At the r²SCAN level, WC (P-6m2) (WC-type structure, in uniaxial strain normal to (0001), lateral lattice held) (remark: past the first instability in r2SCAN) shows an energy relative to the unstrained structure at 15% tensile strain of 537.7 meV/atom, an energy relative to the unstrained structure at 18% tensile strain of 728.9 meV/atom, an energy relative to the unstrained structure at 21% tensile strain of 934.3 meV/atom, an energy relative to the unstrained structure at 24% tensile strain of 1148.4 meV/atom, an energy relative to the unstrained structure at 27% tensile strain of 1366.3 meV/atom and an energy relative to the unstrained structure at 30% tensile strain of 1584.2 meV/atom.

According to r²SCAN, an ordered substitutional alloy with W occupying 1/16 of the Mo sites in Mo (Im3̄m, cubic) (neutral Mo15W cell of symmetry Pm-3m, in tension along [100], other stresses relaxed) has an energy relative to the unstrained structure at 1% tensile strain of 2.1 meV/atom, an energy relative to the unstrained structure at 2.5% tensile strain of 12.4 meV/atom, an energy relative to the unstrained structure at 5% tensile strain of 46.7 meV/atom, an energy relative to the unstrained structure at 7.5% tensile strain of 98.0 meV/atom, an energy relative to the unstrained structure at 10% tensile strain of 161.7 meV/atom and an energy relative to the unstrained structure at 12.5% tensile strain of 232.5 meV/atom.

According to r²SCAN, ZrN (Fm3̄m, cubic) (in shear on (110) along [001], other stresses relaxed) (remark: past the first instability in r2SCAN) has an energy increase ΔE relative to the unsheared crystal at 35% shear strain of 659.9 meV/atom, an energy increase ΔE relative to the unsheared crystal at 38.5% shear strain of 801.4 meV/atom, an energy increase ΔE relative to the unsheared crystal at 42% shear strain of 952.4 meV/atom and an energy increase ΔE relative to the unsheared crystal at 43.8% shear strain of 1030.7 meV/atom.

At the r²SCAN level, Hf (P63/mmc) (in shear on (10-10) along [-12-10], other stresses relaxed) shows an energy increase ΔE relative to the unsheared crystal at 1.4% shear strain of 0.8 meV/atom, an energy increase ΔE relative to the unsheared crystal at 3.5% shear strain of 5.2 meV/atom, an energy increase ΔE relative to the unsheared crystal at 7% shear strain of 20.0 meV/atom, an energy increase ΔE relative to the unsheared crystal at 8.8% shear strain of 30.5 meV/atom, an energy increase ΔE relative to the unsheared crystal at 10.5% shear strain of 42.4 meV/atom and an energy increase ΔE relative to the unsheared crystal at 11.2% shear strain of 47.0 meV/atom.